At the LC-ωPBE-D3(BJ)/SMD//B3LYP-D4 with no outer waters level, the ligand exchange [Ge(H2O)4]²⁺ + C2O4²⁻ ⇄ [Ge(C2O4)(H2O)]⁰ + 3 H2O in aqueous medium (ligand, in any protonation state: oxalate) (remark: the same calculation in ωB97M-V/SMD missed its lab check; the method's mean absolute error on like measurements is 10.4 log units) shows a lg K for complex formation at 25 °C of 29.5. According to HSE06 hybrid DFT, a Hf–Hf defect pair (HfLa–HfLa) in hexagonal lanthanum sesquioxide (charge-state-specific ground-state geometry) (remark: depends on the cell's size; its two charges lie on unlike sites or axes; it may have changed its form; not checked against measurements) has a (0/-2) charge transition level above the VBM at -1.5% hydrostatic volume change of 5.128 eV and a thermodynamic transition level (0/-2) relative to the valence band maximum, uniaxial stress along [100] giving +1% strain, energetically preferred orientation of 5.087 eV. According to r2SCAN meta-GGA, Cu on Sn's site in rutile SnO2 (P42/mnm) (net spin 2 μB at charge -1 and 1 μB at charge -2) (remark: one charge would lose its carrier to a band; from an extrapolated curve; such barriers missed their lab check, and real ones can be far lower) has an Eb (Marcus), electron capture, q = -1 of 0.42 eV and an Eb (Marcus), hole capture, q = -2 of 0.73 eV. According to G0W0@ωB97X-D3(BJ)//ωB97X-D3(BJ), gaseous TaCl5(NMe3) (name: pentachloro(trimethylamine)tantalum) (remark: not checked against measurements) has a binding energy of the occupied level numbered 13 from the HOMO, degenerate sets counted once of 14.4 eV, a binding energy of the occupied level numbered 14 from the HOMO, degenerate sets counted once of 15.1 eV, a binding energy of the occupied level numbered 15 from the HOMO, degenerate sets counted once of 16.9 eV, a binding energy of the occupied level numbered 16 from the HOMO, degenerate sets counted once of 17.6 eV, a binding energy of the occupied level numbered 17 from the HOMO, degenerate sets counted once of 21.0 eV and a binding energy of the occupied level numbered 18 from the HOMO, degenerate sets counted once of 23.8 eV. At the rev-vdW-DF2 on r²SCAN+rVV10 geometries level, a lone Zr atom on a free-standing graphene sheet with a 555777-type double vacancy (remark: the same calculation in r2SCAN+rVV10 missed its lab check) shows a saddle-point energy for permeation relative to the free atom of -0.33 eV and an energy difference between the penetration transition state and an adatom on the pristine sheet, positive if the transition state is higher of 1.83 eV. At the harmonic transition-state theory on rev-vdW-DF2 level, AlCl2F* → AlCl2* + F* on Al/Ir-terminated IrAl(110) with 11.7 F/nm² preadsorbed (cell cross-section 1.02 nm^2) (remark: this method missed its lab check on clean surfaces' barriers; the surface itself rearranges; an adsorbed state may be short-lived; the layer has a lower arrangement that the search missed; the layer rearranges into a higher form than its reference, and a lower one may exist; may include a further rebuilding of the surface; only an estimate, as no saddle converged; may be too fast, as any rise to the separated fragments isn't counted) shows a log10 k_fwd (s⁻¹) at 200 °C of -2.5, a log10 k_fwd (s⁻¹) at 300 °C of 0.3 and a log10 k_fwd (s⁻¹) at 400 °C of 2.2. At the HSE06 on r²SCAN geometries level, an O atom (bonded to 3 In and 1 Zn; 3.29 Å from the defect) at an O vacancy holding one H (charge +1; as H on metal; the missing O was bonded to 1 In and 3 Zn; nearest metals Zn at 1.7 Å, In at 1.9 Å, Zn at 2.2 Å, Zn at 2.7 Å and In at 3.3 Å) in amorphous indium-zinc oxide (1:2 In:Zn) (remark: such values missed their lab check; a learned potential made the glass) shows a ¹⁷O quadrupole coupling C_Q (eQV_zz/h) of -2.71 MHz. According to B3LYP-D4/C-PCM, the third intermediate in the aqueous cleavage of the Si-Si bond of SiH(NH2)2-SiH3 (a cluster model of silicon-rich nitride) by water (3 further explicit waters, in pure water, associative path; at this point: adduct) has a Si–Si_LG distance (LG: leaving group) of 2.448 Å. At the r2SCAN meta-GGA level, polar orthorhombic (Pca2_1) HfO2, La on 3.12% of cation sites, Y on 3.12% of cation sites, compensating O vacancies on 1.56% of O sites (fully relaxed, one Hf30LaYO63 special quasirandom structure (SQS), single-domain, x_1 along the long axis and x_3 along P, with P referenced to fluorite) (remark: not checked against measurements) shows a C11 of 366 GPa, a C22 of 382 GPa, a C33 of 384 GPa, a C23 of 123 GPa, a C13 of 107 GPa and a C12 of 138 GPa. According to DD-r²SCAN, a vacancy on the P sublattice (VP) in 3C-gallium monophosphide (M_tot = 0 μ_B at q = -1, M_tot = 1 μ_B at q = -2) (remark: one charge is never the lowest (negative U)) has a transition level ε(-1/-2) measured from the VBM of 2.08 eV and a transition level ε(-1/-2) measured down from the CBM of 0.27 eV. According to TASK, O interstitial near the amorphous ZrO2/amorphous Al2O3 interface (in amorphous Al2O3, 1.5 Å from interface 1, coordinated by 1 Al and 3 Zr in charge state +2 and by 3 Al and 1 Zr in charge state -2) (remark: one site in one model; the glass itself may hold the carrier; the defect moves or rebonds away from this site; its depth differs with its charge; the same calculation in HSE06 missed its lab check) has a Fermi level above the amorphous ZrO2 VBM at which charge states +2 and 0 have equal formation energy of 0.15 eV. At the LAK on r²SCAN geometries level, Zn-substituted InAlP2 (P-4m2, 3.12% of In atoms replaced, dopant density 3.4×10²⁰ cm⁻³) (ordered alloy supercell, periodic charge-neutral doping, pristine r2SCAN lattice constants, SOC not included) (remark: the same calculation in HSE06 missed its lab check) shows a Drude effective mass for an equal density of holes in the rigid bands of the undoped host of 0.636 mₑ and an unscreened plasma energy Ep for an equal density of holes in the frozen band structure of the undoped crystal of 0.859 eV. According to LAK ΔSCF on r²SCAN geometries, a Zn atom (neighbours O at 1.91, 1.93 and 2.05 Å; H at 1.70 Å; nearest metal Zn at 2.52 Å; 1.7 Å from the defect) at an O vacancy holding one H (charge +1; as H on metal; the missing O was bonded to 1 In and 3 Zn; nearest metals Zn at 1.9 Å, Zn at 2.3 Å, Zn at 2.5 Å, In at 2.8 Å and Zn at 3.8 Å) in amorphous mixed oxide of indium, gallium and zinc in the atomic proportions 2:1:2 (remark: not checked against measurements; a learned potential made the glass; without the cell's charged background, about 0.2 eV higher per unit of positive charge) has a Zn 2p core-level shift (CLS) from the mean Zn binding energy in the pristine film of 0.32 eV. At the HSE06 on r²SCAN geometries level, an O atom (of a hydroxyl; neighbours Ga at 1.86 Å (which has 4 O), Zn at 1.97 Å (4 O); H at 1.018 Å; 1.02 Å from the defect) at interstitial H (charge +1; as a hydroxyl; nearest metals Ga at 2.2 Å, Zn at 2.3 Å, Zn at 2.3 Å, Zn at 2.7 Å and Zn at 2.8 Å) in amorphous mixed oxide of indium, gallium and zinc in the atomic proportions 1:3:6 (remark: such values missed their lab check; a learned potential made the glass; includes a lasting rearrangement of the glass) shows a ¹⁷O quadrupole coupling C_Q (eQV_zz/h) of 6.20 MHz and an EFG tensor asymmetry of 0.06. According to DD-r²SCAN, F on C's site next to Ge on Si's site in 4H-SiC (P63mc) (in its lowest form at each charge) (remark: not checked against measurements) has a lowest principal elastic dipole moment at charge 0 (positive sign: defect expands the lattice) of -3.5 eV, a median of the three elastic dipole tensor eigenvalues for the defect with charge 0 (positive when the crystal tends to expand) of 16.2 eV and a largest eigenvalue of the defect force-dipole tensor at charge 0 (positive when the defect expands the lattice) of 24.4 eV. According to harmonic transition-state theory on rev-vdW-DF2, the reaction Ru(acac)2(CO)2* → Ru(CH3C(O)CC(CH3)O)(acac)(CO)2* + H* on Al-terminated RuAl(100) precovered with 4.3 C2H5 per nm² (1.61 nm² cell, acac: acetylacetonate) (remark: this method missed its lab check on clean surfaces' barriers; any barrier to entering the layer is left out; may be too fast, as any rise to the separated fragments isn't counted) has a log₁₀ of the reaction probability per gas-surface collision at 300 °C, without blocking by the layer of 0.0. According to r²SCAN+rVV10, one Ar atom in SiN:H (Si-rich, amorphous, H content 13 at.%, model Si52N56H16) (at one cell's bottleneck, in a ring of 6 Si and 4 N atoms, centred 1.04 Å from the nearest atom of the undisturbed glass, closest contact Ar to Si 2.35 Å, at the transition state) (remark: the glass is a bond-switching model; bonds of the glass change) has an ω_harm of the guest (highest mode, fixed host) of 340 cm-1 and a 2nd highest harmonic frequency from the guest-only partial Hessian of 210 cm-1. At the binary-encounter-Bethe (BEB) theory on G0W0 levels//ωB97X-D3(BJ) level, gaseous HfCl4(NCMe) (name: (acetonitrile)tetrachlorohafnium) (remark: not checked against measurements) shows an electron-impact total ionization cross section (TICS) at 100 eV of 23.6 Å², an electron-impact total ionization cross section (TICS) at 200 eV of 18.3 Å², an electron-impact total ionization cross section (TICS) at 500 eV of 10.6 Å² and an electron-impact total ionization cross section (TICS) at 1000 eV of 6.36 Å². At the RPBE on rescaled r²SCAN geometries level, a free-standing (100) nanofilm (thickness 1.35 nm) of hafnium(III) nitride (Fm-3m) (6-atomic-layer-thick film) (remark: not checked against measurements) shows an excess energy with respect to bulk at 0 K of 0.135 eV/atom and an excess energy per unit nominal surface area at 0 K of 1.25 J m⁻². According to LAK on r²SCAN geometries, a Zn atom (bonded to 4 O; 3.40 Å from the defect) at an O vacancy (charge +2; the missing O was bonded to 2 In and 2 Zn; nearest metals In at 2.4 Å, In at 2.5 Å, Zn at 2.6 Å, Zn at 2.6 Å and Zn at 3.4 Å) in amorphous indium-zinc oxide (1:5 In:Zn) (remark: such values missed their lab check; a learned potential made the glass) has a zinc-67 quadrupolar coupling C_Q of 19.1 MHz. According to HSE06 on r²SCAN+rVV10 geometries, Sn:Hf0.5Zr0.5O2 in the antipolar Pbca phase, 6.25 cation% Sn (film constrained in plane to the (111) net of the polar phase, biaxially strained by +2%, own lowest-energy orientation, alloy modeled by one Hf15Zr15Sn2O64 SQS) (remark: not checked against measurements) has a calculated VBM–CBM gap (counting any defect levels) of 5.23 eV. According to transition-state theory with Eckart tunneling on ωB97M-V//ωB97X-D3(BJ), the gas-phase reaction Hf(MeCp)2(CH3)2 + Si(NH2)4 → Hf(MeCp)(CH3)2(NH2) + Si(NH2)3(cyclo[C(CH3)CHCHCHCH]) (second reactant: a molecular model of an amino group; surface modeled: silicon nitride) (remark: not checked against measurements; another of the model's groups binds in the highest saddle, which may lie too low) has a log10 k at 100 °C (high-pressure limit, k in cm³ molecule⁻¹ s⁻¹) of -41.1, a log10 k at 200 °C (high-pressure limit, k in cm³ molecule⁻¹ s⁻¹) of -35.9, a log10 k at 300 °C (high-pressure limit, k in cm³ molecule⁻¹ s⁻¹) of -32.5 and a log10 k at 400 °C (high-pressure limit, k in cm³ molecule⁻¹ s⁻¹) of -30.1. At the PW6B95-D3(BJ)//ωB97X-D3(BJ) level, the ligand redistribution SiBr4(g) + Ga(CH3)3(g) → SiBr3CH3(g) + Ga(CH3)2Br(g) (remark: not checked against measurements) shows an activation enthalpy at 298 K relative to the separated reactants on the singlet surface of 94.2 kJ/mol. According to r²SCAN+rVV10//rev-vdW-DF2, CH3CH2I(a) → CH2CH2I(a) + H(a) on the Rh(111) surface with a preadsorbed chlorine density of 6.0 atoms/nm² (cell cross-section 1.01 nm^2) (remark: the same calculation in rev-vdW-DF2 missed its lab check on clean surfaces' barriers; the slab's lower magnetic state isn't used) has a forward activation barrier from the adsorbed reactant of 1.14 eV, a reverse reaction barrier with respect to separately adsorbed products of 0.58 eV and a transition-state energy relative to that on the clean surface, both referenced to the gas phase of 1.28 eV. At the BEEF-vdW on rev-vdW-DF2 geometries level, an ordered monolayer of the carboxylic acid C9H18O2 (R-COOH → RCOO* + ½ H2, R = octyl) on bare tetragonal W2N(001), of the β-Mo2N type (remark: this kind of calculation missed its lab check) shows a surface coverage giving the lowest energy per molecule, out of 3.64 and 5.46 of 3.64 molecules/nm². At the r²SCAN ΔSCF on r²SCAN+rVV10 geometries level, a C atom (bonded to 3 H and N; one of 2 alike) of intact adsorbed SiH3(NMe2) on uncovered (111) face of copper (adsorbed at a surface density of 1.14 × 10¹⁴ per cm²) (remark: its lab check passed, but had no case like this) shows a C 1s binding energy (referenced to the Fermi level, calibrated to one measured line) of 285.70 eV. According to HSE06 (partly with r²SCAN force constants) + T-matrix and Boltzmann transport, an Au-on-Zn substitution (AuZn) in wurtzite zinc monoxide (P6_3mc) (charge state +1, off-center Au, free-carrier scattering neglected, defect concentration 1×10²⁰ cm⁻³) (remark: the same calculation in r2SCAN missed its lab check on dopants that give free carriers; the longest shear waves are probably too slow) has an average defect scattering rate of 0.5 THz phonons from mass contrast alone of 0.047 ns⁻¹ and an average defect scattering rate of 1 THz phonons from mass contrast alone of 0.93 ns⁻¹. According to harmonic transition-state theory on optB88-vdW//rev-vdW-DF2, the reaction Zr(CH2)(CH3)Cp2* → Zr(CH3)Cp2* + CH2* on Si-terminated ZrSi2(021) (axes c < a < b) (remark: the same calculation in rev-vdW-DF2 missed its lab check on barriers) has a log10 k_fwd (s⁻¹) at 200 °C of 6.7, a log10 k_fwd (s⁻¹) at 300 °C of 7.6, a log10 k_fwd (s⁻¹) at 400 °C of 8.2 and a log10 of the reverse rate constant in s⁻¹ at 300 °C, per site at unit coverages of 9.6. According to rev-vdW-DF2, an ordered monolayer of the silanetriol C12H28O3Si (O-H* + R-Si(OH)3 → O-Si(OH)2R* + H2O, R = dodecyl) on hydroxylated monoclinic HfO2(-111), with 2.3 terminal OH and 2.3 bridging OH per nm² (4.58 molecules per nm², 2 per cell) (remark: the silanes aren't cross-linked) has a N_gauche in the tails of 0 per cell, an average number of bonds to the surface of 2.5 per molecule, a mean d(Si_mol–O_surf) of 1.74 Å and a mean d(O_mol–Hf_surf) of 2.21 Å. According to r²SCAN+rVV10, the reaction C2H4(g) → C2H4* (addition to dangling bonds; one C atom bonds to each site) at two top atoms that face each other across a trough (bare Ge and bare Ge) on otherwise H-covered Si(110) (1.25 nm² cell) has a bond length d_C–Ge in the reaction product (shorter of two new bonds) of 2.01 Å and a bond length d_C–Ge in the reaction product (longer of two new bonds) of 2.01 Å. At the r²SCAN+rVV10//rev-vdW-DF2 level, RuOF4(a) → RuF4(a) + O(a) on the Ru(0001) surface with a preadsorbed zinc density of 15.7 atoms/nm² (cell cross-section 1.02 nm^2) (remark: the same calculation in rev-vdW-DF2 missed its lab check on clean surfaces' barriers; the barrier may be far too high, as the path may not begin at the reactant's lowest pose; it binds differently on the clean surface) shows a transition-state energy relative to that on the clean surface, both referenced to the gas phase of 1.97 eV. According to r²SCAN with HSE06 band edges, an O-on-As substitution (OAs) in luzonite-type Ga0.75Al0.25As (chemically ordered alloy, growth conditions giving the lowest formation energy, Δμ(O) = -5.28 eV, Δμ(As) = -0.9 eV with respect to elemental O and As) (remark: not checked against measurements) has a formation energy E_f of the defect with charge +1 for a Fermi level at the top of the valence band of 2.76 eV, a formation energy E_f of the defect with charge 0 for a Fermi level at the top of the valence band of 3.76 eV, a formation energy E_f of the defect with charge -1 for a Fermi level at the top of the valence band of 4.71 eV and an E_form (EF at midgap) of 3.59 eV.